| compound | symmetry | case | method | remark | heat of formation [eV per atom] | experimental value |
|---|---|---|---|---|---|---|
| cubic Ba2ZrTiO6 | Fm-3m, No. 225 | - | r2SCAN meta-GGA | - | -3.51 | - |
| GeSiC | P3m1 | - | PET-OMat-S (machine-learned potential) | - | 0.37 | - |
| monoclinic In2Ga4P3As3 | Cm, No. 8 | - | DFT (PBE) | - | -0.32 | - |
| monoclinic LaTaO4 | - | - | DFT (PBE) | doubtful: it includes the strain energy of another functional's geometry | -3.26 | - |
| C40 NbSi2 | - | - | DFT-LDA | doubtful: it includes the strain energy of another functional's geometry | -0.64 | formation enthalpy -138.1 kJ/mol, or -0.4771 eV/atom (hexagonal, 298 K) |
| chalcopyrite MgSnAs2 | I-42d, No. 122 | - | r2SCAN meta-GGA | - | -0.42 | - |
| hexagonal MoSiC2 | P63mc, No. 186 | - | PET-OMat-S (machine-learned potential) | - | 0.28 | - |
| monoclinic LuInGaAlO6 | Cm, No. 8 | - | DFT (PBE) | - | -2.42 | - |
| hexagonal Ag4B3C | P-6m2, No. 187 | - | SevenNet-0 (machine-learned potential) | - | 0.39 | - |
| θ-TaN | P-6m2 | - | DFT (PBE) | - | -1.13 | TaN (phase not stated): formation enthalpy -58.2 kcal/mol (298 K) |
| hexagonal KCoNiIn9 | P-6m2, No. 187 | - | MACE-MPA-0 (machine-learned potential) | - | -0.10 | - |
| monoclinic Si6GeC5 | Cm, No. 8 | - | PET-OMat-S (machine-learned potential) | - | 0.24 | - |
| monoclinic ZnCd3Se2S2 | Pm, No. 6 | - | PET-OMat-S (machine-learned potential) | - | -0.64 | - |
| orthorhombic Ga5NP3As | Imm2, No. 44 | - | PET-OMat-S (machine-learned potential) | - | -0.29 | - |
| BiAsSb2Se3Te3 | Pm | - | PET-OMat-S (machine-learned potential) | doubtful: it includes the strain energy of another functional's geometry | -0.17 | - |
| tetragonal IrCuAl4 | I422, No. 97 | - | DFT-LDA | doubtful: it includes the strain energy of another functional's geometry | -0.42 | - |
| cubic NiCu2 | Fm-3m, No. 225 | - | PET-OMat-S (machine-learned potential) | - | 0.44 | - |
| Ti7NbC4 | R3m | - | PW91 | doubtful: it includes the strain energy of another functional's geometry | -0.71 | - |
| ordered Sn0.75Ge0.25C | - | free-standing 2D crystal | SevenNet-0 (machine-learned potential) | - | 1.39 | - |
| orthorhombic InAg2Sb | Pmm2, No. 25 | - | PBE+SOC | doubtful: it includes the strain energy of another functional's geometry | 0.14 | - |
| MnP-type NiSi | Pnma | - | r2SCAN+rVV10 | - | -0.49 | formation enthalpy -20.6 kcal/mol (298 K) |
| MgZnBiSbN4 | I-4m2 | - | revPBE | - | 0.35 | - |
| monoclinic Al10As2Sb5P3 | Pm, No. 6 | - | DFT (PBE) | doubtful: it includes the strain energy of another functional's geometry | -0.34 | - |
| tetragonal Au8PbGe3 | P-4m2, No. 115 | - | DFT (PBEsol) | - | 0.14 | - |